According to PET-MAD-S 1.6 (machine-learned potential), O4SiTi in Cmmm, No. 65 (remark: without LO-TO splitting) has a highest optical phonon frequency at Γ of 867 cm^-1.